First-principles data

PET-OMat-S (machine-learned potential) run on CuCo₅ (P6̄2m), +1.2% uniaxial strain along [1-100] finished: energy difference ΔE with respect to the unstrained lattice = 1.055 meV per atom, uniaxial stress σ (positive in tension) = 2.474 GPa
r2SCAN+rVV10 run on B6O (R-3m) (remark: doubtful) finished: hole conductivity effective mass (directional harmonic mean) = 0.508 m₀
PBEsol+D3(BJ) run on Al₂Ga₄N₃Sb₃ (Cm) finished: theoretical energy band gap = 0.00 eV
PBE run on LaFe3Si2 (P6/mmm), -1.2% biaxial strain in the (0001) plane finished: density of electronic states g(E) within roughly 0.4 eV on either side of the Fermi level = 0.888 states/eV per atom, largest on-site spin moment = 1.584 Bohr magnetons, average in-plane stress (tensile positive) = -2.790 GPa
PBE+D3 run on In4P3As (P3m1) finished: hole conductivity effective mass (directional harmonic mean) = 0.103 m₀
rSCAN run on TaTi₂ZrSi₈ (Pmm2) finished: density of electronic states g(E) within roughly 0.4 eV on either side of the Fermi level = 0.336 states/eV per atom
r2SCAN run on Cd₂Mg₂SeTe₃ (Cm), -0.8% uniaxial strain along [001] finished: atomic volume = 32.5 Å³/atom
PBE0 run on CsRbTiF6 (P3m1) finished: theoretical energy band gap = 7.92 eV
AM05 run on Zn₄SSe₂Te (P3m1) (remark: doubtful: it includes the strain energy of another functional's geometry) finished: ΔH_f = -0.50 eV per atom
PBE run on orthorhombic tridymite (silica) (C222₁), -1.2% biaxial strain in the (001) plane finished: theoretical energy band gap = 5.55 eV [experiment: unstrained SiO2 (phase not stated): band gap 8.95 eV]
rev-vdW-DF2 run on Ge2As2Te5 (P-3m1), +1.5% biaxial strain in the (0001) plane finished: energy difference ΔE with respect to the unstrained lattice = 3.313 meV per atom, average in-plane stress (tensile positive) = 1.245 GPa
HSE06@PBE run on InS, sheet, +4.5% uniaxial strain along a shortest lattice vector finished: electron affinity = 4.37 eV
PBE run on TaSi (Cmmm) finished: density of electronic states g(E) within roughly 0.2 eV on either side of the Fermi level = 0.398 states/eV per atom, ⟨v_F⟩ = 8.457 10⁵ m/s, Hill shear modulus = 88.67 GPa, Young's modulus (Voigt–Reuss–Hill average) = 228.2 GPa, polycrystalline Poisson's ratio ν (Hill average) = 0.287, longitudinal wave velocity of the polycrystalline aggregate = 5.210 km/s
PBE+U run on FeAl4O7 (Cmcm) finished: unit cell dimension a = 12.78 Å, b lattice parameter = 7.377 Å, c-axis lattice parameter = 6.016 Å
PBE+D3(BJ) run on BiVTe4 (P-6m2) finished: atomic volume = 27.0 Å³/atom
SevenNet-l3i5 (machine-learned potential) run on Ni₇Ge₂Si₂ (P3m1) finished: ΔH_f = -0.37 eV per atom